Simulation summary

According to DFT-PBEsol, ordered Ba0.5Sr0.5ZrO3 (#146) has a bulk modulus K of 115 GPa.
At the DFT-PBEsol level, ordered Sr0.5Ca1.5NF (#166) shows a bulk modulus K of 70 GPa.